DFT results

At the GGA-PBEsol level, a Si2CN4(100) slab (Aea2, #41) (11.0 Å thick film) shows a mean nearest-neighbor separation of 1.486 angstrom, a geometric slab thickness excluding atomic radii of 9.533 angstrom and a minimum atomic pair distance r_min of 1.199 angstrom.

According to LDA, a bcc columbium(110) slab (11.5 Å thick film) has a mean nearest-neighbor separation of 2.739 angstrom, a geometric slab thickness excluding atomic radii of 8.974 angstrom and a minimum atomic pair distance r_min of 2.722 angstrom.

At the GGA-PBEsol level, a chromous fluoride(001) slab (P21/c, #14) (9.4 Å thick film) shows a mean nearest-neighbor separation of 1.962 angstrom, a geometric slab thickness excluding atomic radii of 8.751 angstrom and a minimum atomic pair distance r_min of 1.938 angstrom.

According to GGA-PBEsol, a diniobium pentoxide(010) slab (Pmmn, #59) (6.4 Å thick film) has a mean nearest-neighbor separation of 1.870 angstrom, a geometric slab thickness excluding atomic radii of 4.574 angstrom and a minimum atomic pair distance r_min of 1.821 angstrom.

At the PBE+D3(BJ) level, a sheet of GeP (C2/m) (2 layers) shows a mean nearest-neighbor separation of 2.360 angstrom, a geometric thickness (center to center of the outermost atoms) of 11.04 angstrom and a mean spacing of neighbouring layers of 6.107 angstrom.

At the GGA-PBEsol level, a BaIn2Al2(010) slab (Imm2, #44) (4.7 Å thick film) shows a mean nearest-neighbor separation of 2.897 angstrom, a geometric slab thickness excluding atomic radii of 2.813 angstrom and a minimum atomic pair distance r_min of 2.624 angstrom.

At the GGA-PBE level, a MnZn(110) slab (Pm-3m, #221) (8.5 Å thick film) (remark: not the ground state) shows a mean nearest-neighbor separation of 2.600 angstrom, a geometric slab thickness excluding atomic radii of 6.783 angstrom and a minimum atomic pair distance r_min of 2.597 angstrom.

According to GGA-PBEsol, a Ga3PAs2(11-20) slab (P3m1, #156) (3.9 Å thick film) has a mean nearest-neighbor separation of 2.347 angstrom, a geometric slab thickness excluding atomic radii of 2.571 angstrom and a minimum atomic pair distance r_min of 2.287 angstrom.

According to r²SCAN, a WRuN(100) slab (P4/nmm, #129) (4.2 Å thick film) has a mean nearest-neighbor separation of 1.996 angstrom, a geometric slab thickness excluding atomic radii of 3.169 angstrom and a minimum atomic pair distance r_min of 1.898 angstrom.

At the GGA-PBEsol level, a Ta2W2TiC5(110) slab (I4/mmm, #139) (8.8 Å thick film) shows a mean nearest-neighbor separation of 2.086 angstrom, a geometric slab thickness excluding atomic radii of 6.749 angstrom and a minimum atomic pair distance r_min of 1.983 angstrom.

According to rev-vdW-DF2, a 2D form of SnPtSe4 (C2/m, #12) (thickness 1 layer) has a mean nearest-neighbor separation of 2.566 angstrom, a geometric thickness (center to center of the outermost atoms) of 3.040 angstrom, a unit-cell parameter a of 3.784 angstrom and a cell length b of 6.540 angstrom.

At the GGA-PBE level, a ferroelectric sodium nitrite(010) slab (13.7 Å thick film) shows a mean nearest-neighbor separation of 1.564 angstrom, a geometric slab thickness excluding atomic radii of 13.03 angstrom and a minimum atomic pair distance r_min of 1.250 angstrom.

According to GGA-PBEsol, a ZrWTe8(100) slab (P422, #89) (6.5 Å thick film) has a mean nearest-neighbor separation of 2.824 angstrom, a geometric slab thickness excluding atomic radii of 4.343 angstrom and a minimum atomic pair distance r_min of 2.796 angstrom.

According to GGA-PBEsol, the (11-20) surface of InGaTe2 (R-3m) (6.4 Å film) has a mean nearest-neighbor separation of 2.809 angstrom and a geometric slab thickness excluding atomic radii of 5.330 angstrom.

At the GGA-PBEsol level, an orthorhombic perovskite calcium ruthenium trioxide(100) slab (8.3 Å thick film) shows a mean nearest-neighbor separation of 1.999 angstrom, a geometric slab thickness excluding atomic radii of 7.482 angstrom and a minimum atomic pair distance r_min of 1.838 angstrom.

At the GGA-PBEsol level, a cobalt monoboride(010) slab (Cmcm, #63) (7.1 Å thick film) shows a mean nearest-neighbor separation of 1.949 angstrom, a geometric slab thickness excluding atomic radii of 5.477 angstrom and a minimum atomic pair distance r_min of 1.852 angstrom.

At the GGA-PBE level, a Mn3Ir(10-10) slab (P63/mmc, #194) (8.9 Å thick film) (remark: doubtful) shows a mean nearest-neighbor separation of 2.404 angstrom, a geometric slab thickness excluding atomic radii of 7.331 angstrom and a minimum atomic pair distance r_min of 2.339 angstrom.

At the GGA-PBE level, a HfPtSi(110) slab (F-43m, #216) (8.6 Å thick film) shows a mean nearest-neighbor separation of 2.548 angstrom, a geometric slab thickness excluding atomic radii of 6.575 angstrom and a minimum atomic pair distance r_min of 2.457 angstrom.

According to GGA-PBEsol, a Sc2Ni2In(100) slab (P4/mbm, #127) (7.1 Å thick film) has a mean nearest-neighbor separation of 2.547 angstrom, a geometric slab thickness excluding atomic radii of 5.634 angstrom and a minimum atomic pair distance r_min of 2.494 angstrom.

According to GGA-PBE, a MnFeTe2(10-10) slab (P-3m1, #164) (10.8 Å thick film) has a mean nearest-neighbor separation of 2.602 angstrom, a geometric slab thickness excluding atomic radii of 9.635 angstrom and a minimum atomic pair distance r_min of 2.507 angstrom.

According to GGA-PBE, a HfTiN2(010) slab (Pmmn, #59) (4.4 Å thick film) has a mean nearest-neighbor separation of 2.138 angstrom, a geometric slab thickness excluding atomic radii of 2.419 angstrom and a minimum atomic pair distance r_min of 2.124 angstrom.

At the GGA-PBEsol level, a FeCoSi4(11-20) slab (R-3m, #166) (3.8 Å thick film) (remark: doubtful) shows a mean nearest-neighbor separation of 2.271 angstrom, a geometric slab thickness excluding atomic radii of 2.075 angstrom and a minimum atomic pair distance r_min of 2.265 angstrom.

According to LDA, a NbMnGe(10-10) slab (P-62m, #189) (5.5 Å thick film) has a mean nearest-neighbor separation of 2.484 angstrom, a geometric slab thickness excluding atomic radii of 4.167 angstrom and a minimum atomic pair distance r_min of 2.354 angstrom.

At the GGA-PBE level, a Ge3C(11-20) slab (R3m, #160) (7.3 Å thick film) shows a mean nearest-neighbor separation of 2.098 angstrom, a geometric slab thickness excluding atomic radii of 6.891 angstrom and a minimum atomic pair distance r_min of 1.925 angstrom.

According to GGA-PBEsol, a cobalt monoaluminide(11-20) slab (P-6m2, #187) (6.8 Å thick film) has a mean nearest-neighbor separation of 2.377 angstrom, a geometric slab thickness excluding atomic radii of 5.630 angstrom and a minimum atomic pair distance r_min of 2.363 angstrom.

According to GGA-PBE, a L11 CoPt(10-10) slab (5.5 Å thick film) has a mean nearest-neighbor separation of 2.512 angstrom, a geometric slab thickness excluding atomic radii of 4.662 angstrom and a minimum atomic pair distance r_min of 2.443 angstrom.

According to PBE+D3(BJ), a 2D form of Hf2ZrSe6 (P-31m, #162) (thickness 1 layer) has a mean nearest-neighbor separation of 2.677 angstrom, a geometric thickness (center to center of the outermost atoms) of 3.176 angstrom and a unit-cell parameter a of 6.478 angstrom.

According to GGA-PBEsol, a (100)-oriented slab of titanium monosilicide (thickness ~11 Å, Hf replacing the outermost Ti atoms) has a mean nearest-neighbor separation of 2.653 angstrom, a geometric thickness (center to center of the outermost atoms) of 9.421 angstrom and a distance from a substituted site to the nearest host atom in the film of 2.728 angstrom.

At the GGA-PBE level, a zinc-blende gallium(III) antimonide(110) slab (8.8 Å thick film) shows a mean nearest-neighbor separation of 2.677 angstrom, a geometric slab thickness excluding atomic radii of 7.167 angstrom and a minimum atomic pair distance r_min of 2.665 angstrom.

At the GGA-PBEsol level, a Ti2Ga(10-10) slab (P63/mmc, #194) (7.8 Å thick film) shows a mean nearest-neighbor separation of 2.572 angstrom, a geometric slab thickness excluding atomic radii of 6.458 angstrom and a minimum atomic pair distance r_min of 2.545 angstrom.

At the GGA-PBEsol level, a Sr2Ca2SiGe(100) slab (Pmn21, #31) (9.8 Å thick film) shows a mean nearest-neighbor separation of 2.990 angstrom, a geometric slab thickness excluding atomic radii of 7.908 angstrom and a minimum atomic pair distance r_min of 2.856 angstrom.

At the GGA-PBEsol level, a BaRu2P2(101) slab (I4/mmm, #139) (7.6 Å thick film) shows a mean nearest-neighbor separation of 2.494 angstrom, a geometric slab thickness excluding atomic radii of 6.385 angstrom and a minimum atomic pair distance r_min of 2.257 angstrom.